amorphous Ga-Zn oxide (Ga:Zn = 2:1), O atom (neighbours Ga at 1.89 Å (which has 4 O), Ga at 1.91 Å (4 O), Zn at 2.11 Å (4 O), Zn at 2.20 Å (4 O)), defect-free, quenched sample 2 / LAK ΔSCF on r2SCAN geometries (remark: not checked against measurements; a learned potential made the glass) / ΔEB(O 1s) with respect to the pristine-film O average: 0.55 eV
amorphous In-Ga-Zn-O (In:Ga:Zn = 2:1:1), O atom (neighbours Zn at 1.95 Å (which has 4 O), In at 2.03 Å (6 O), In at 2.06 Å (5 O); 2.58 Å from the defect) at interstitial H (charge -1; as H on metal; nearest metals Ga at 1.6 Å, In at 2.1 Å, Ga at 2.9 Å, Ga at 3.3 Å and Ga at 3.7 Å) / r2SCAN ΔSCF (remark: not checked against measurements; a learned potential made the glass; usually not the lowest form at this charge; includes a lasting rearrangement of the glass; without the cell's charged background, about 0.2 eV higher per unit of positive charge) / ΔEB(O 1s) with respect to the pristine-film O average: -0.54 eV
glassy InGaZnO₄, O atom (neighbours Zn at 2.09 Å (which has 5 O), In at 2.14 Å (5 O), In at 2.15 Å (4 O), In at 2.15 Å (5 O); 2.48 Å from the defect) at an O vacancy holding two H (charge 0; as two H on metals; the missing O was bonded to 3 In and 1 Zn; nearest metals Zn at 1.9 Å, In at 2.2 Å, In at 2.2 Å, In at 2.3 Å and Zn at 3.0 Å) / LAK ΔSCF on r2SCAN geometries (remark: not checked against measurements; a learned potential made the glass) / ΔEB(O 1s) with respect to the pristine-film O average: 0.20 eV
clean monoclinic HfO₂(1̄11) surface, O atom (bonded to C; 5.3 Å above the adsorbate-free surface's top heavy atom) of intact adsorbed Mo(CO)6, at a coverage of 0.76/nm² / PBEsol ΔSCF on r2SCAN+rVV10 geometries (remark: not checked against measurements) / core-level O 1s binding-energy shift (relative to O bonded to C in gaseous hexacarbonylmolybdenum): -1.92 eV
amorphous Al2O3 on amorphous InGaZn4O7, O atom (bonded to 3 Al at 1.76 to 1.84 Å; 2.2 Å from the defect's centre; 3.6 Å into the amorphous Al2O3 from the interface) at an O vacancy (charge 0; 5.1 Å into the amorphous Al2O3 from the interface) in a stack / HSE06 ΔSCF (remark: atoms' shifts narrowly missed their lab check; one small model of the interface; includes this model's interface dipole) / O 1s core-level shift with respect to the mean binding energy in the interior of a-InGaZn₄O₇ without the defect: 0.70 eV
amorphous HfO2 on amorphous InGaZnO4, O atom (bonded to 2 Zn at 1.87 to 1.96 Å and 1 In at 2.07 Å; 1.7 Å from the defect's centre; at the interface) at interstitial H (charge +1; 1.7 Å into the amorphous HfO2 from the interface) in a stack / PBEsol ΔSCF on HSE06 geometries (remark: atoms' shifts narrowly missed their lab check; one small model of the interface) / ΔBE (O 1s, same atom, with defect minus without): 0.49 eV / initial-state contribution to the O 1s core-level shift relative to the same atom without the defect: 0.52 eV / final-state contribution to the O 1s core-level shift relative to the same atom without the defect: -0.03 eV
(101)-oriented α-cristobalite SiO₂ with a single-silanol surface concentration of 4.9 × 10¹⁴ cm⁻², O atom (in C4H13HfN2O; bonded to H and Hf; accepting an H bond from O) of the adsorbed product of the step O-Hf(C5H5)(NMe2)2* + H2O → O-Hf(NMe2)2(OH)* + CpH (earlier: HfCp(NMe2)3 binds at O-H and loses NMe2 as HNMe2), at a coverage of 0.61/nm² / r2SCAN ΔSCF on r2SCAN+rVV10 geometries (remark: not checked against measurements; the product may have lower forms) / ΔBE(O 1s) vs. gas-phase H₂O (reference O bonded to 2 H): -2.41 eV / initial-state contribution to the oxygen 1s chemical shift from oxygen with 2 bonded hydrogen neighbours in H₂O vapour: 0.23 eV / final-state component ΔE_final of the O 1s shift from O bonded to 2 H in H₂O gas: -2.64 eV
sapphire (aluminium oxide), substitutional Co on the Al site (Co_Al), charge 0, atom: O with 3 Al at 1.85 to 1.96 Å and 1 Co at 1.92 Å, 1.9 Å from the defect / PBEsol ΔSCF on r2SCAN geometries (remark: such values missed their lab check) / O 1s core-level binding energy shift from the defect-free crystal: -0.28 eV
glassy In₂O₃, O atom (neighbours In at 2.01 Å (which has 6 O), In at 2.08 Å (5 O), In at 2.10 Å (5 O); 2.43 Å from the defect) at interstitial H (charge -1; as H on metal; nearest metals In at 1.8 Å, In at 1.9 Å, In at 3.2 Å, In at 3.3 Å and In at 3.4 Å) / r2SCAN ΔSCF (remark: not checked against measurements; a learned potential made the glass; usually not the lowest form at this charge; includes a lasting rearrangement of the glass; without the cell's charged background, about 0.2 eV higher per unit of positive charge) / ΔEB(O 1s) with respect to the pristine-film O average: -0.55 eV
amorphous In-Ga-Zn oxide (In:Ga:Zn = 1:3:2), O atom (neighbours Ga at 1.84 Å (which has 4 O), Ga at 1.92 Å (3 O), In at 2.14 Å (5 O); 3.29 Å from the defect) at an O vacancy holding one H (charge -1; as H on metal; the missing O was bonded to 3 Ga; nearest metals Ga at 1.6 Å, Ga at 1.8 Å, Ga at 2.1 Å, Ga at 3.4 Å and Ga at 3.6 Å) / LAK ΔSCF on r2SCAN geometries (remark: not checked against measurements; a learned potential made the glass; metals trap two of the electrons, and in HSE06 such forms are almost never as stable as charge +1; without the cell's charged background, about 0.2 eV higher per unit of positive charge) / ΔEB(O 1s) with respect to the pristine-film O average: -0.28 eV
HfO₂-on-GaN heterostructure with (0001) substrate orientation, O atom (bonded to 5 Hf at 2.14 to 2.74 Å; 3.2 Å into the amorphous HfO2 from the interface at the N face (000-1) of GaN) in a stack / PBEsol ΔSCF on HSE06 geometries (remark: atoms' shifts narrowly missed their lab check; one small model of the interface) / O 1s core-level shift with respect to the mean binding energy in the a-HfO₂ interior: -0.22 eV / O 1s XPS shift (initial-state part, referenced to the average peak position inside the amorphous HfO₂ film): 0.08 eV / total minus initial-state O 1s core-level shift (both relative to the mean line inside the amorphous HfO₂): -0.30 eV
clean Rh(111), O atom (in O2; bonded to O, and to 2 Rh of the surface) of reacted O3 (split into O (on Rh) and O2 (on Rh)), at a coverage of 1.01/nm² / r2SCAN ΔSCF on r2SCAN+rVV10 geometries (remark: not checked against measurements; other products may be lower) / ΔBE(O 1s) relative to O-bonded O in O₃ gas, after adding the adsorbate-free surface work function Φ: -5.32 eV / ΔBE_initial(O 1s) vs O bonded to O in gas-phase O₃ (adsorbate-free surface WF added): -0.09 eV / final-state contribution ΔE_final to the O 1s BE shift from O bonded to a neighboring O in gaseous O₃ (vacuum-referenced by adding the adsorbate-free surface's work function): -5.23 eV
Mo(110) with one threefold-site O atom per two top-layer Mo atoms (2×1 periodicity), O atom (bonded to C and Si, and to Mo of the surface) of intact adsorbed SiMe3(OMe), at a coverage of 0.89/nm² / RPBE ΔSCF on r2SCAN+rVV10 geometries (remark: not checked against measurements; at best metastable, as a reacted form is lower) / core-level O 1s binding-energy shift (relative to O bonded to C and Si in gaseous SiMe3(OMe), after adding the adsorbate-free surface's work function): -0.06 eV
a-Al₂O₃-coated a-In₃GaZn₂O₈, O atom (bonded to 2 Al at 1.69 to 1.70 Å with an angle of 136°; 3.7 Å from the defect's centre; 1.9 Å into the amorphous Al2O3 from the interface) at an O vacancy (charge +2; 4.2 Å into the amorphous Al2O3 from the interface) in a stack / r2SCAN ΔSCF on HSE06 geometries (remark: atoms' shifts narrowly missed their lab check; one small model of the interface; includes a wider rearrangement of the stack) / ΔBE (O 1s, same atom, with defect minus without): 0.18 eV
Si(001)–SiO₂ interface model 2, O atom (bonded to 2 Si at 1.62 to 1.63 Å with an angle of 149°; 3.3 Å from the defect's centre; 0.6 Å into the amorphous SiO2 from the interface) at a Si dangling bond (backed by three Si, a centre of the Pb family) (charge 0; spin moment 1 μB; 1.1 Å into the Si from the interface) in a stack / PBEsol ΔSCF on HSE06 geometries (remark: atoms' shifts narrowly missed their lab check; one small model of the interface; the mean of any spin-split line) / ΔBE (O 1s, same atom, with defect minus without): -0.02 eV
amorphous In-Ga-Zn-O (In:Ga:Zn = 5:1:6), O atom (neighbours In at 2.14 Å (which has 5 O), In at 2.14 Å (5 O), In at 2.20 Å (5 O), Zn at 2.33 Å (4 O); 2.58 Å from the defect) at an O vacancy holding two H (charge 0; as two H on metals; the missing O was bonded to 3 In; nearest metals In at 2.0 Å, In at 2.4 Å, In at 2.5 Å, In at 2.6 Å and In at 3.1 Å) / r2SCAN ΔSCF (remark: not checked against measurements; a learned potential made the glass; includes a lasting rearrangement of the glass) / ΔEB(O 1s) with respect to the pristine-film O average: 0.03 eV
amorphous Al2O3 on amorphous InGa3Zn2O8, O atom (bonded to 1 H at 0.99 Å, 1 Al at 1.83 Å and 1 Ga at 1.96 Å; bonded to the added H; at the interface) at an O vacancy with added 2 H (charge +4; 0.7 Å into the amorphous InGa3Zn2O8 from the interface) in a stack / r2SCAN ΔSCF on HSE06 geometries (remark: atoms' shifts narrowly missed their lab check; one small model of the interface; includes a wider rearrangement of the stack; the passivant doesn't stay bonded at the defect) / O 1s core-level shift with respect to the mean binding energy in the interior of a-InGa₃Zn₂O₈ without the defect: 2.66 eV
amorphous In-Ga-Zn oxide (In:Ga:Zn = 1:2:1), O atom (of a hydroxyl; neighbours In at 2.21 Å (which has 6 O), In at 2.25 Å (5 O); H at 0.977 Å; 0.98 Å from the defect) at interstitial H (charge +1; as a hydroxyl; nearest metals Ga at 2.4 Å, In at 2.6 Å, In at 2.7 Å, In at 2.9 Å and In at 3.0 Å) / HSE06 ΔSCF on r2SCAN geometries (remark: a learned potential made the glass; without the cell's charged background, about 0.2 eV higher per unit of positive charge) / ΔEB(O 1s) with respect to the pristine-film O average: 0.75 eV
AlN (101̄0) face with all top aluminum sites singly occupied by NH₂ and all top nitrogen sites singly occupied by hydrogen, O atom (in C4H10AlO; bonded to C and Al; accepting 2 H bonds from N) of the adsorbed product of the step N-H* + AlMe2(OiPr) → N-AlMe(OiPr)* + CH4, at a coverage of 1.08/nm² / PBEsol ΔSCF on r2SCAN+rVV10 geometries (remark: not checked against measurements; the product may have lower forms) / ΔBE(O 1s) vs. O bonded to C and Al in AlMe2(OiPr)(g): -1.54 eV
clean Cu(111), O atom (in OH; bonded to H, and to 3 Cu of the surface) of reacted HO2 (split into OH (on Cu) and O (on Cu)), at a coverage of 1.14/nm² / r2SCAN ΔSCF on r2SCAN+rVV10 geometries (remark: not checked against measurements; other products may be lower) / O 1s binding energy shift relative to O bonded to 2 H in gas-phase H₂O, with the work function of the adsorbate-free surface added: -3.89 eV / initial-state component of the O 1s XPS chemical shift with respect to O coordinated by 2 H in gaseous H₂O, after addition of the adsorbate-free substrate's work function: 1.07 eV / screening contribution to the O 1s binding energy shift with respect to O bound to 2 H in gaseous H₂O, with the work function of the adsorbate-free surface added: -4.96 eV
amorphous In-Ga-Zn-O (In:Ga:Zn = 1:3:6), hydroxyl's O at interstitial H (charge -1; with two electrons trapped on metals) / HSE06 ΔSCF on r2SCAN geometries (remark: a learned potential made the glass; without the cell's charged background, about 0.2 eV higher per unit of positive charge; some sites may ionize in a larger cell; some sites include a lasting rearrangement of the glass; most sites are probably less stable than at charge +1) / mean O 1s core-level binding-energy shift over 16 sites (relative to the O mean in the defect-free film): 1.10 eV / shift in O 1s core-electron binding energy (ΔCEBE) from the O average of the film without defects, minimum of 16 sites: -0.16 eV / O 1s binding energy minus its mean over O atoms in the defect-free film, highest of 16 sites: 2.14 eV / average O 1s BE shift for the 6 sites with 1 Ga and 2 Zn nearest neighbors (vs. the O mean in the defect-free film): 1.42 eV / mean shift in O 1s core-electron binding energy (ΔCEBE) across the 3 sites whose first coordination shell is 2 Zn, measured from the O average in the defect-free film: 0.49 eV
HfZrO4 in Pc, interstitial O, polar orthorhombic phase, Hf and Zr in alternate (001) planes, charge 0, on the O site with 2 Zr at 2.04 to 2.16 Å and 1 Hf at 2.13 Å, atom: O with 1 O at 1.46 Å, 2 Hf at 2.09 to 2.74 Å and 2 Zr at 2.17 to 2.84 Å, part of the defect / r2SCAN ΔSCF (remark: such values missed their lab check) / O 1s core-level binding energy shift relative to the average over O sites in the perfect crystal: 2.10 eV / initial-state contribution to the O 1s core-level shift relative to the average over O sites in the perfect crystal: 2.04 eV / final-state contribution to the O 1s core-level shift relative to the average over O sites in the perfect crystal: 0.06 eV
amorphous In-Ga-Zn oxide (In:Ga:Zn = 1:1:2), O atom (of a hydroxyl; neighbours Zn at 1.93 Å (which has 4 O), Ga at 1.99 Å (5 O); H at 0.991 Å; 0.99 Å from the defect) at interstitial H (charge -1; as a hydroxyl; nearest metals Zn at 2.3 Å, Zn at 2.3 Å, Ga at 2.5 Å, Ga at 2.8 Å and In at 3.0 Å) / r2SCAN ΔSCF (remark: a learned potential made the glass; metals trap two of the electrons, and in HSE06 such forms are almost never as stable as charge +1; without the cell's charged background, about 0.2 eV higher per unit of positive charge) / ΔEB(O 1s) with respect to the pristine-film O average: 0.44 eV
Si(100)-(2×1) with the dangling bond of every dimer atom saturated by one Cl, O atom (in C4H12HfO4; bonded to C and Hf, and to Si of the surface; one of 2 alike) of reacted Hf(OMe)4 (turned into C4H12Cl2HfO4 (with Cl2 from the slab, on Si)), at a coverage of 0.85/nm² / r2SCAN ΔSCF on r2SCAN+rVV10 geometries (remark: not checked against measurements; other products may be lower) / O 1s core-level shift (CLS) from the O with bonded neighbors C and Hf in an isolated Hf(OMe)4 molecule: 1.02 eV / initial-state part of the O 1s shift (relative to O bonded to C and Hf in gaseous Hf(OMe)4): 2.79 eV / final-state (screening) part of the O 1s shift (relative to O bonded to C and Hf in gaseous Hf(OMe)4): -1.77 eV
monoclinic zirconium oxide in P2₁/c, substitutional As on the O site (As_O), charge +1, on the O site with 3 Zr at 2.05 to 2.16 Å, atom: O with 1 As at 1.97 Å and 3 Zr at 2.13 to 2.35 Å, 2.0 Å from the defect / r2SCAN ΔSCF (remark: such values missed their lab check) / O 1s core-level shift relative to the same site in the perfect crystal: 1.01 eV / O 1s core-level binding energy shift relative to the average over O sites in the perfect crystal: 0.78 eV / O 1s initial-state CLS vs. the equivalent site in defect-free bulk: 1.31 eV / final-state term of the O 1s CLS (referenced to the equivalent site in the defect-free bulk): -0.30 eV
HfO2/SiO2 on Si(001) (model 2), mean line of the regular O atoms inside the amorphous SiO2 on the channel's lower face in a stack / HSE06 ΔSCF (remark: one small model of the interface; includes this model's interface dipole) / O 1s core-level shift relative to the mean binding energy inside the amorphous SiO₂ on the channel's top face: -0.40 eV
amorphous In-Ga-Zn oxide (In:Ga:Zn = 4:2:3), O atom (neighbours Zn at 1.94 Å (which has 5 O), In at 2.08 Å (6 O), In at 2.13 Å (4 O); 2.72 Å from the defect) at an O vacancy holding one H (charge -1; as H on metal; the missing O was bonded to 2 In and 2 Zn; nearest metals In at 2.1 Å, Zn at 2.2 Å, Zn at 2.3 Å, In at 2.4 Å and In at 2.8 Å) / LAK ΔSCF on r2SCAN geometries (remark: not checked against measurements; a learned potential made the glass; it may ionize in a larger cell; metals trap two of the electrons, and in HSE06 such forms are almost never as stable as charge +1; without the cell's charged background, about 0.2 eV higher per unit of positive charge) / ΔEB(O 1s) with respect to the pristine-film O average: -1.21 eV
hydrogen-terminated 4H-SiC(0001̄) with a single C–H bond on every outermost C atom, O atom (in OH; bonded to H, and to C of the surface) of reacted atomic O (turned into OH (with H from the slab, on C)), at a coverage of 1.02/nm² / HSE06 ΔSCF on r2SCAN+rVV10 geometries (remark: not checked against measurements; other products may be lower) / ΔBE(O 1s) vs. gas-phase H₂O (reference O bonded to 2 H): -3.88 eV
wurtzite zinc(II) oxide, substitutional Mo on the Zn site (Mo_Zn), charge +4, atom: O with 1 Mo at 1.81 Å and 2 Zn at 2.17 Å, 1.8 Å from the defect / r2SCAN ΔSCF (remark: such values missed their lab check; less sure, as charge may have moved towards the hole) / O 1s core-level binding energy shift from the defect-free crystal: 2.90 eV / core-hole screening component of the oxygen 1s XPS chemical shift vs. the defect-free crystal: -0.46 eV
amorphous In-Ga-Zn-O (In:Ga:Zn = 2:3:1), O atom (neighbours Ga at 1.85 Å (which has 4 O), In at 2.09 Å (5 O), In at 2.17 Å (5 O); 2.74 Å from the defect) at an O vacancy holding one H (charge -1; as H on metal; the missing O was bonded to 2 In, 1 Ga and 1 Zn; nearest metals In at 1.5 Å, In at 1.8 Å, In at 2.6 Å, In at 2.8 Å and Ga at 3.4 Å) / HSE06 ΔSCF on r2SCAN geometries (remark: not checked against measurements; a learned potential made the glass; metals trap two of the electrons, and in HSE06 such forms are almost never as stable as charge +1; without the cell's charged background, about 0.2 eV higher per unit of positive charge) / ΔEB(O 1s) with respect to the pristine-film O average: 0.35 eV
amorphous In-Ga-Zn-O (In:Ga:Zn = 4:1:1), O atom (neighbours Ga at 1.82 Å (which has 4 O), Zn at 2.07 Å (5 O), In at 2.10 Å (6 O); 2.65 Å from the defect) at interstitial H (charge -1; as H on metal; nearest metals In at 1.7 Å, In at 2.1 Å, In at 3.1 Å, Ga at 3.2 Å and Ga at 3.4 Å) / r2SCAN ΔSCF (remark: not checked against measurements; a learned potential made the glass; usually not the lowest form at this charge; without the cell's charged background, about 0.2 eV higher per unit of positive charge) / ΔEB(O 1s) with respect to the pristine-film O average: -0.19 eV
H/Ru(0001) (1 ML, fcc hollow), O atom (in C2H2F3O2; bonded to H and C) of reacted CF3COOH (turned into C2H2F3O2 (with H from the slab, on Ru)), at a coverage of 0.99/nm² / r2SCAN ΔSCF on r2SCAN+rVV10 geometries (remark: not checked against measurements; other products may be lower) / oxygen 1s binding energy plus the work function of the adsorbate-free surface, relative to the 1s binding energy of oxygen bonded to hydrogen and carbon in CF₃COOH vapor: -3.29 eV / initial-state part of the O 1s shift (relative to O bonded to H and C in gaseous CF3COOH, after adding the adsorbate-free surface's work function): -1.05 eV / final-state (screening) part of the O 1s shift (relative to O bonded to H and C in gaseous CF3COOH, after adding the adsorbate-free surface's work function): -2.24 eV